First-principles data

Within r2SCAN, SrZrPI (R3m) is found to have an E_form of -1.3 eV per atom.